Formula; Space group; Method; Remark; ΔHf [eV atom⁻¹]
tetragonal K2MoOF5; I4mm, No. 107; HSE06 hybrid DFT; -; -2.75
orthorhombic LaLu2AlO6; Pmn2_1, No. 31; r2SCAN+D3(BJ); -; -3.50
monoclinic Ba3Sr3BiSb2Cl3; Cm, No. 8; LAK; doubtful: it includes the strain energy of another functional's geometry; -1.74
orthorhombic CaAg2SiSe4; I222, No. 23; HSE06 hybrid DFT; -; -0.80
tetragonal CaPdPtAu4; I-4m2, No. 119; DFT-LDA; doubtful: it includes the strain energy of another functional's geometry; -0.38
monoclinic MoW3Pt8; C2/m, No. 12; TM; doubtful: it includes the strain energy of another functional's geometry; -0.34
monoclinic LaSc3As4Te4; Pm, No. 6; vdW-DF3-opt2; doubtful: it includes the strain energy of another functional's geometry; -1.08
Zr4PtGa; I422; r2SCAN+SOC; doubtful: it includes the strain energy of another functional's geometry; -0.67
In2TiSe3; P21/m; r2SCAN+rVV10; -; -0.82
Mg3PtGa3Ge2; P-62m; DFT (PBEsol); -; -0.39
monoclinic LaYCu2S2Te2; Pc, No. 7; PET-MAD-S 1.6+D3(BJ) (machine-learned potential); -; -1.47
Pd2Ni3GeSi3; Amm2; PET-OMat-S (machine-learned potential); -; -0.39
monoclinic MnBe5Te6; Cm, No. 8; r2SCAN meta-GGA; -; -0.46
Ba2Ni3PdP8; P-4m2; DFT (PBEsol); -; -0.75
TiNbMnRu; P4mm; r2SCAN+rVV10; -; -0.39
tetragonal Tl4NiPtBr8; I4/mmm, No. 139; HSE06 hybrid DFT; -; -0.83
orthorhombic Ni3AuIn8; Ibam, No. 72; SevenNet-l3i5 (machine-learned potential); -; -0.15
triclinic Mo2O2ICl7; P1, No. 1; r2SCAN+rVV10; -; -1.26
monoclinic Sc6ZnSe5; C2/m, No. 12; r2SCAN meta-GGA; -; -1.60
monoclinic Nb2S; C2/m, No. 12; PET-OMat-S (machine-learned potential); -; -0.66
orthorhombic Pd3AgO6; Cmmm, No. 65; MACE-MPA-0 (machine-learned potential); -; -0.50
rhombohedral IrPt3Sb8; R-3, No. 148; MACE-MPA-0 (machine-learned potential); -; -0.43
tetragonal BaMgAg; I4/mmm, No. 139; N12; -; -0.10
monoclinic ZnSnSiO5; C2/c, No. 15; DFT (PBEsol); -; -2.08